First-principles data

Calculations on the reaction Ru(Cp)* → Ru* + (Cp)* on Ru(10-15) with rev-vdW-DF2 (remark: this method puts whole depositions too far uphill) yield a reaction energy for separately adsorbed reactants and products of 0.29 eV. With r2SCAN+rVV10//rev-vdW-DF2, we obtain for the reaction AlH2(N(CH3)2)* → AlH(N(CH3)2)* + H* on Mo(110) (remark: this method puts whole depositions too far uphill; a bond is so stretched that an adsorbate may be little more than its pieces) a reaction energy for separately adsorbed reactants and products of -0.19 eV. With rev-vdW-DF2//r2SCAN+rVV10, we obtain for the reaction [C6H4N3]* + Hf(NMe2)4 → NMe2* + [C6H4N3]Hf(NMe2)3 (Hf(NMe2)4 = tetrakis(dimethylamido)hafnium) at a full inhibitor layer of benzotriazole (bound by benzotriazole + OH* → C6H4N3* + H2O; 2.1 per nm²), less one molecule per cell, on amorphous SiO2 with 4.1 OH per nm² (1.45 nm² cell) (remark: not checked against measurements; one patch of a glass that a learned potential made; the reference layer relaxed to a lower form; the slab has a lower form) a reaction energy to the adsorbed products, relative to the separated reactants of -1.64 eV and an energy of the separated products relative to the separated reactants of -0.30 eV. With rev-vdW-DF2//r2SCAN+rVV10, we obtain for the reaction N-H* + RuCp2 → N-Ru(C5H5)* + CpH (RuCp2 = bis(cyclopentadienyl)ruthenium) on β-Si3N4(0001) with 6.0 × 10¹⁴ cm⁻² OH and 6.0 × 10¹⁴ cm⁻² NH (1.50 nm² periodic slab model) (remark: not checked against measurements; a structure isn't fully relaxed; the slab has a lower form) a reaction energy to the adsorbed products, relative to the separated reactants of 1.91 eV, an energy of the separated products relative to the separated reactants of 2.21 eV and a by-product desorption energy of 0.30 eV. With r2SCAN+rVV10, we obtain for the etch step *RhBr2 + *Br → RhBr3(g) (the Rh is an adatom, and takes Br from the terrace) on Rh(111) with 1.0×10¹⁴ Br/cm² on its terrace (in-plane supercell area: 0.99 nm2) (remark: not checked against measurements; r2SCAN+rVV10's magnetism here may be an artefact; the product is barely a minimum) a ΔE_rxn (to adsorbed products) of 0.36 eV. With rev-vdW-DF2, we obtain for splitting of chemisorbed CHNH2 into adsorbed CHNH and a hydrogen adatom on Si-terminated C54-type TiSi2(111) (remark: not checked against measurements) a reaction energy for separately adsorbed reactants and products of -0.45 eV. Calculations on the reaction O-H* + MoCp2H2 → O-MoH(C5H5)2* + H2 (MoCp2H2 = bis(cyclopentadienyl)dihydridomolybdenum) on amorphous MoO3 with 4.1 OH per nm² (a model of molybdenum's native oxide) (1.46 nm² cell) with rev-vdW-DF2//r2SCAN+rVV10 (remark: not checked against measurements; one patch of a glass that a learned potential made) yield an energy of the separated products relative to the separated reactants of -1.16 eV. With optB88-vdW//rev-vdW-DF2, we obtain for SiCl3* dissociation to SiCl2* + Cl* at the (111) surface of nickel (remark: not checked against measurements) a reaction energy for separately adsorbed reactants and products of -0.60 eV. Calculations on the reaction Co(CH2CHCH2)(CO)3* → Co(CH2CHCH2)(CO)2* + CO* on Si-terminated CoSi2(111) with rev-vdW-DF2 (remark: this method puts whole depositions too far uphill; an adsorbed state has a lower form, perhaps behind a barrier) yield a reaction energy for separately adsorbed reactants and products of -1.67 eV. With RPBE//r2SCAN+rVV10, we obtain for the ligand transfer F* + SiCl2(CH3)2 → Cl* + SiFCl(CH3)2, which hands Cl to a top Ga atom (originally bonded to 5 F) on GaF3(01-12) slab at its fivefold-coordinated site (in-plane supercell area: 2.01 nm2) (remark: not checked against measurements; the ligand ends on another atom) a net reaction energy including product desorption, relative to the separated reactants of -0.53 eV and an E_des of the gaseous product of -0.61 eV. Calculations on the reaction Ru(EtCp)(dmpd) → C14H19Ru* + H* (by C-H scission, with the H going to the surface's N; Ru(EtCp)(dmpd) = (2,4-dimethylpentadienyl)(ethylcyclopentadienyl)ruthenium) on pristine TiN(100) (1.16 nm² periodic slab model) with RPBE//r2SCAN+rVV10 (remark: not checked against measurements) yield a reaction energy to the adsorbed products, relative to the separated reactants of 1.42 eV. Calculations on decomposition of adsorbed Co(CH2CCH2)(CO)3 to adsorbed Co(CH2CCH2)(CO)2 and adsorbed CO on the Co(0001) surface with r2SCAN+rVV10//rev-vdW-DF2 (remark: this method puts whole depositions too far uphill; its magnetic state may differ from rev-vdW-DF2's) yield a reaction energy for separately adsorbed reactants and products of 0.06 eV. With optB88-vdW//rev-vdW-DF2, we obtain for the conversion of Al(CH3CH(CH2)CH3)F2(ad) to Al(CH3CH(CH2)CH3)F(ad) + F(ad) on the mixed Al/Ni termination of NiAl(110) (remark: this method puts whole depositions too far uphill) a reaction energy for separately adsorbed reactants and products of 0.77 eV. With r2SCAN+rVV10, we obtain for the reaction OctSH → C8H17S* + H* (by C-H scission; OctSH = 1-octanethiol) on W (110), bare (1.48 nm² periodic slab model) (remark: not checked against measurements) a reaction energy to the adsorbed products, relative to the separated reactants of -3.14 eV. With rev-vdW-DF2, we obtain for the loss of the N(CH3)2 ligand from adsorbed Al(N(CH3)2)(Cp) to form surface-bound Al(Cp) and N(CH3)2 species on Al/Ir-terminated IrAl(110) (remark: this method puts whole depositions too far uphill) a reaction energy for separately adsorbed reactants and products of 0.45 eV. With RPBE//r2SCAN+rVV10, we obtain for the reaction O-H* + MgCp2 → O-Mg(C5H5)* + CpH (first ligand exchange) on Si(100)-2×1 slab with one OH on every dimer atom on one side of the row and one H on every dimer atom on the other (computational cell spanning 1.18 nm^2) (remark: not checked against measurements) an energy of the separated products relative to the separated reactants of -0.54 eV, a reaction energy ΔEr before product desorption, referenced to the separated reactants of 0.34 eV and a gaseous product desorption energy of -0.88 eV.